Simulation summary

Cs2ZnSnCl6 in Fm-3m was studied in r2SCAN+rVV10 shifted to the HSE06 gap, where its onset of direct absorption at 10 per μm equals 3.49 eV, its direct absorption at 589 nm equals 0.00 per μm and its efficiency of an ideal solar cell 0.5 μm thick by direct absorption equals 0.9 %. Within r2SCAN shifted to the HSE06 gap, cubic TmErF6 in Fm-3m, no. 225 is found to have an onset of direct absorption at 10 per μm of 10.43 eV, a direct absorption at 589 nm of 0.00 per μm and an efficiency of an ideal solar cell 0.5 μm thick by direct absorption of 0.0 %. cubic U3MgK4O12 in Im-3m, no. 229 was studied in r2SCAN shifted to the HSE06 gap with spin–orbit coupling, where its onset of direct absorption at 10 per μm equals 4.31 eV, its direct absorption at 589 nm equals 0.00 per μm and its efficiency of an ideal solar cell 0.5 μm thick by direct absorption equals 0.8 %. Within r2SCAN+rVV10 shifted to the HSE06 gap, cubic Cs2LiCmAt6 in Fm-3m, no. 225 is found to have an onset of direct absorption at 10 per μm of 4.53 eV, a direct absorption at 589 nm of 0.00 per μm and an efficiency of an ideal solar cell 0.5 μm thick by direct absorption of 0.9 %. triclinic CrO5Se in P-1, no. 2 was studied in r2SCAN shifted to the HSE06 gap, where its onset of direct absorption at 10 per μm equals 1.15 eV and its efficiency of an ideal solar cell 0.5 μm thick by direct absorption equals 31.7 %. cubic TaBaF7 in Pa-3, no. 205 was studied in r2SCAN shifted to the HSE06 gap, where its onset of direct absorption at 10 per μm equals 8.18 eV, its direct absorption at 589 nm equals 0.00 per μm and its efficiency of an ideal solar cell 0.5 μm thick by direct absorption equals 0.0 %. Na6CaI8 in Fm-3m was studied in r2SCAN shifted to the HSE06 gap with spin–orbit coupling, where its onset of direct absorption at 10 per μm equals 5.22 eV, its direct absorption at 589 nm equals 0.00 per μm and its efficiency of an ideal solar cell 0.5 μm thick by direct absorption equals 0.0 %. cubic CrGaRb2F6 in Fm-3m, no. 225 was studied in r2SCAN+U shifted to the HSE06 gap, where its onset of direct absorption at 10 per μm equals 4.56 eV, its direct absorption at 589 nm equals 0.00 per μm and its efficiency of an ideal solar cell 0.5 μm thick by direct absorption equals 0.0 %.